A Si atom (bonded to 3 Si at 2.36 to 2.49 Å; 2.1 Å from the defect's centre; 8.6 Å into the Si from the interface) at a Si vacancy (charge 0; 7.6 Å into the Si from the interface) in a stack of SiO2 on Si(001) under 1.5% in-plane biaxial tension was studied in PBEsol ΔSCF on HSE06 geometries (remark: atoms' shifts narrowly missed their lab check; one small model of the interface; the frozen core made Si's shifts 12% too large in test molecules), where its Si 2p binding energy shift with respect to the average in the interior of defect-free silicon equals -0.02 eV, its Si 2p core-level shift in the initial-state approximation, relative to the average for atoms inside the silicon in the absence of the defect equals 0.45 eV and its final-state relaxation part of the Si 2p chemical shift vs. the average line inside defect-free silicon equals -0.47 eV.